DFT results

Compound	Space group	Case	Functional	Result
TaTi2SnSe8	P3m1	Bi substituting for Ti (site 2 of 2), 25% Bi	LDA	N(E) within ~0.4 eV of E_F 0.436 states/eV per atom
Cr	Pm-3n	Lu substituting for Cr (14-fold site), 6.25% Lu	PBEsol	N(E) within ~0.4 eV of E_F 0.936 states/eV per atom
Al₃InCu₂	Fmm2, No. 42	-	LDA	N(E) within ~0.4 eV of E_F 0.347 states/eV per atom
Zr₂TaWSi₂	Pmn2₁, No. 31	-	BLYP	N(E) within ~0.4 eV of E_F 0.326 states/eV per atom
Y₆C₂N	C2/m, No. 12	neutral antisite C on the N sublattice, 36-atom host supercell	optPBE-vdW	N(E) within ~0.4 eV of E_F 0.800 states/eV per atom
Zr₇TiN₈	P4/mmm, No. 123	neutral N vacancy defect (site 3 of 4), 32-atom host supercell	r²SCAN	N(E) within ~0.4 eV of E_F 0.364 states/eV per atom
Ru16SiGe	C2/m	-	SOGGA	N(E) within ~0.4 eV of E_F 0.943 states/eV per atom
Ca₂ZnSn	P4/mmm, No. 123	neutral Ca interstitial, 32-atom host supercell	vdW-DF2	N(E) within ~0.4 eV of E_F 0.498 states/eV per atom
TaNi₂Te₂	Pnma, No. 62	-	rVV10	N(E) within ~0.4 eV of E_F 0.546 states/eV per atom
Sc₂NiZn₃	R3̄m, No. 166	neutral antisite Sc on the Ni sublattice, 24-atom host supercell	r²SCAN	N(E) within ~0.4 eV of E_F 0.705 states/eV per atom
Ca₂MgAu	P4/mmm, No. 123	neutral antisite Ca on the Mg sublattice, 32-atom host supercell	PBEsol	N(E) within ~0.4 eV of E_F 0.705 states/eV per atom
Pd4Cu3As	I4/mmm	neutral As vacancy, 32-atom cell	LDA	N(E) within ~0.4 eV of E_F 0.376 states/eV per atom
Hf₃TiN₄	P4/mmm, No. 123	neutral Hf vacancy defect (site 2 of 2), 32-atom host supercell	r²SCAN	N(E) within ~0.4 eV of E_F 0.341 states/eV per atom
CoCu₂Al₃	P3m1, No. 156	neutral antisite Co on the Al sublattice (next to 9 Al and 3 Co), 54-atom host supercell	r²SCAN	N(E) within ~0.4 eV of E_F 0.432 states/eV per atom; spin polarization P close to the Fermi level -23.32 %; total spin magnetic moment of the cell 9.173 μB; maximum site-projected spin moment 1.272 μB
Y₃IrRhPtZn₃	P3, No. 143	substitutional Ag on the Rh site, 1 in every 6 substituted	r2SCAN+rVV10	N(E) within ~0.4 eV of E_F 0.532 states/eV per atom
AgAl	P3m1	Zn substituting for Al (site 1 of 3), 8.33% Zn	LDA	N(E) within ~0.4 eV of E_F 0.310 states/eV per atom